Computed values

formula; system; theory; remark; result
CH3CH(CH3)OH* → CH3C(CH3)OH* + H* on EtCp-precovered Rh(111) (1.9 EtCp/nm²); supercell area of 1.57 nm²; harmonic transition-state theory on r2SCAN+rVV10//rev-vdW-DF2; "the same calculation in rev-vdW-DF2 missed its lab check on clean surfaces' barriers; the slab's lower magnetic state isn't used; may be too fast, as any rise to the separated fragments isn't counted"; "lg(k_fwd/s⁻¹) at 200 °C 5.6; lg(k_fwd/s⁻¹) at 300 °C 6.9; lg(k_fwd/s⁻¹) at 400 °C 7.8"
decomposition of surface-bound RuOF4 to surface-bound RuOF3 and F on Ru(0001) with 7.9 coadsorbed CO per nm²; supercell area of 1.02 nm²; harmonic transition-state theory on r2SCAN+rVV10//rev-vdW-DF2; "the same calculation in rev-vdW-DF2 missed its lab check on clean surfaces' barriers; may be too fast, as any rise to the separated fragments isn't counted"; "lg(k_fwd/s⁻¹) at 200 °C 8.8; lg(k_fwd/s⁻¹) at 300 °C 9.6; lg(k_fwd/s⁻¹) at 400 °C 10.2; log10 of the reactive uptake coefficient at 300 °C, excluding site blocking by the layer 0.0"
the reaction Si2H6* → SiH3SiH2* + H* on Si-terminated CoSi2(111) precovered with 9.9 Cl per nm²; 1.12 nm² cell; harmonic transition-state theory on rev-vdW-DF2; "this method missed its lab check on clean surfaces' barriers; the surface itself rearranges; the layer has a lower arrangement that the search missed; the layer rearranges into a higher form than its reference, and a lower one may exist; may include a further rebuilding of the surface; a lower path may have been missed"; "lg(k_fwd/s⁻¹) at 200 °C -7.9; lg(k_fwd/s⁻¹) at 300 °C -4.6; lg(k_fwd/s⁻¹) at 400 °C -2.3"
the reaction HCOOH* → CHOH* + O* on Mo(110) precovered with 2.9 (CH3)3CN per nm²; 1.75 nm² cell; harmonic transition-state theory on r2SCAN+rVV10//rev-vdW-DF2; the same calculation in rev-vdW-DF2 missed its lab check on clean surfaces' barriers; "lg(k_fwd/s⁻¹) at 200 °C 9.2; lg(k_fwd/s⁻¹) at 300 °C 9.9; lg(k_fwd/s⁻¹) at 400 °C 10.4; 300 °C reverse rate constant per site at unit coverages, log10(k/s⁻¹) -4.2"
Ir(cyclo[CH2CHCHCHCHCH])(EtCp)(a) → Ir(EtCp)(a) + cyclo[CH2CHCHCHCHCH](a) on the Ir(100) facet; -; harmonic transition-state theory on optB88-vdW//rev-vdW-DF2; "the same calculation in rev-vdW-DF2 missed its lab check on barriers; an adsorbate's ring lies on the surface, and has nearly left its metal"; "lg(k_fwd/s⁻¹) at 200 °C 4.4; lg(k_fwd/s⁻¹) at 300 °C 5.9; lg(k_fwd/s⁻¹) at 400 °C 6.9"
Al(CH3)2Cl(ads) → Al(CH3)2(ads) + Cl(ads) over EtCp-precovered (3.0 per nm²) Al/Ni-terminated NiAl(110); supercell area of 1.64 nm²; harmonic transition-state theory on r2SCAN+rVV10//rev-vdW-DF2; "the same calculation in rev-vdW-DF2 missed its lab check on clean surfaces' barriers; it may split as it lands; getting through the layer probably has a higher barrier; may be too fast, as any rise to the separated fragments isn't counted"; "lg(k_fwd/s⁻¹) at 200 °C -2.1; lg(k_fwd/s⁻¹) at 300 °C 0.3; lg(k_fwd/s⁻¹) at 400 °C 2.0"
SiCH3* + H* → CH4* + Si* on Pt(111); -; harmonic transition-state theory on rev-vdW-DF2; this method missed its lab check on barriers; "log10 of the forward rate constant in s⁻¹ at 200 °C, per site at unit coverages -10.0; log10 of the forward rate constant in s⁻¹ at 300 °C, per site at unit coverages -6.0; log10 of the forward rate constant in s⁻¹ at 400 °C, per site at unit coverages -3.2; 300 °C reverse rate constant per site at unit coverages, log10(k/s⁻¹) -0.4"
dissociation of Al(N(CH3)2)2(acac)* into Al(N(CH3)2)(acac)* and N(CH3)2* on Al/Ru-terminated RuAl(110); acac: acetylacetonate; harmonic transition-state theory on optB88-vdW//rev-vdW-DF2; the same calculation in rev-vdW-DF2 missed its lab check on barriers; "lg(k_fwd/s⁻¹) at 200 °C 4.2; lg(k_fwd/s⁻¹) at 300 °C 5.8; lg(k_fwd/s⁻¹) at 400 °C 7.0; 300 °C reverse rate constant per site at unit coverages, log10(k/s⁻¹) 4.0; log10 of the reactive uptake coefficient per gas-surface collision at T = 300 °C 0.0"
reaction Al(CH3CH(CH2)CH3)2(acac)* → Al(CH3CH(CH2)CH3)(acac)* + CH3CH(CH2)CH3* on Al/Cu-terminated η2-CuAl(001) (axes b < c < a); acac: acetylacetonate; harmonic transition-state theory on r2SCAN+rVV10//rev-vdW-DF2; the same calculation in rev-vdW-DF2 missed its lab check on barriers; "lg(k_fwd/s⁻¹) at 200 °C 8.5; lg(k_fwd/s⁻¹) at 300 °C 9.2; lg(k_fwd/s⁻¹) at 400 °C 9.8; 300 °C reverse rate constant per site at unit coverages, log10(k/s⁻¹) 3.2; log10 of the reactive uptake coefficient per gas-surface collision at T = 300 °C 0.0"